| crystal | space group | system | expt. | functional | remark | result |
|---|---|---|---|---|---|---|
| ZrTiSi4 | Amm2 | - | - | r2SCAN | - | density 4.49 g/cm³; ΔE vs. competing phases 11 meV per atom; cohesive energy E_c 5.43 eV per atom; density of states at the Fermi level 0.19 per eV per atom |
| alpha-plumbous oxide | - | - | band gap = 1.96 eV (α, direct) | HSE06 | - | calculated energy gap 1.86 eV |
| Cu2NiMn3O8 | P4332 | (100) surface, on: cation | - | r2SCAN+U | - | E_ads(CO) on a metal or metalloid ion -1.03 eV; E_ads(H2O) on a metal or metalloid ion -0.71 eV; relative energy of adsorption ΔE_ad(CO) − ΔE_ad(H2O) at a surface metal or metalloid ion -0.33 eV |
| AlBr6Ir | C2, no. 5 | - | - | the study of doping limits (r2SCAN+rVV10, against HSE06's band edges) | - | E_pin(p-type) − E_VBM -1.07 eV; E_C − E_F at the n-type doping limit 0.68 eV |
| CsLiO4PRb | Pnma, no. 62 | - | - | r2SCAN | - | volume 17.3 Å³ per atom |
| O4VZn2 | Imma, no. 74 | - | - | r2SCAN+U | - | G 63 GPa; tensile modulus 168 GPa |
| Zn4B6O12Se | I-43m | - | - | r2SCAN | - | r2SCAN-calculated ε_inf 3.35 |
| CuLiO8Pr4 | Cmmm, no. 65 | neutral O vacancy | - | r2SCAN | unsure; 4f moments left out | vacancy-induced change in total magnetic moment 0.00 μ_B |
| A15 elemental iron | - | - | Fe (Im-3m): bulk modulus = 160 GPa (approximate) | r2SCAN | - | bulk modulus B 167 GPa |
| CsHf2N3 | P-3m1, no. 164 | - | - | r2SCAN | - | net magnetic moment μ 0.00 μ_B/atom |
| Al16Co7Ti6 | Fm-3m, no. 225 | (331) surface plane | - | r2SCAN | - | surface energy γ 2.09 J m⁻² |
| Al2Cu3Sr | Pnma, no. 62 | - | - | r2SCAN | - | volume 17.9 Å³ per atom |
| InN6Re3 | P3_1, no. 144 | - | - | r2SCAN | - | density 10.65 g/cm³; ΔE vs. competing phases 5 meV per atom; cohesive energy E_c 5.53 eV per atom |
| Na2NbO6Ru | I2_12_12_1, no. 24 | - | - | r2SCAN | - | volume 13.5 Å³ per atom |
| Ge7Hf6Se7 | Amm2, no. 38 | - | - | r2SCAN | - | volume 19.6 Å³ per atom |
| Cd12Hg5S12Se6Sn | Cm, no. 8 | - | - | r2SCAN | - | r2SCAN-calculated ε_inf 6.82 |
| Be2Ni3 | I4/mmm, no. 139 | (105) surface plane | - | RPBE | - | ΔE_H (RPBE) -0.61 eV; adsorption energy of OH calculated with the RPBE functional -0.65 eV; energy of adsorption of H minus that of OH using the Hammer–Hansen–Nørskov revised PBE (RPBE) functional 0.04 eV |
| AlAs2LiSeSr2 | P2/m, no. 10 | - | - | r2SCAN | - | bulk modulus B 49 GPa |
| BiF36Na6Nb5 | P1, no. 1 | - | - | optB86b-vdW | - | volume 14.6 Å³ per atom |
| H6N4O13 | P2_1, no. 4 | - | - | HSE06 | - | calculated min. direct gap 4.88 eV |
| Hf31O64Ru | Cm, no. 8 | - | - | r2SCAN | the magnetic order is undecided | maximum local magnetic moment 1.14 μ_B; magnetic polarization J 0.02 T |
| Hf6NiTe8 | R-3, no. 148 | (10-11) surface plane, spin-unpolarized | - | r2SCAN | - | surface energy γ 0.26 J m⁻² |
| B4Re3 | P-3m1, no. 164 | - | - | r2SCAN | - | G 266 GPa; tensile modulus 641 GPa |
| GeMn2O12Si4 | C2, no. 5 | - | - | r2SCAN+U+rVV10 | - | maximum local magnetic moment 4.18 μ_B; magnetic polarization J 0.00 T; energy change from FM to the most stable non-FM ordering -5 meV per magnetic atom |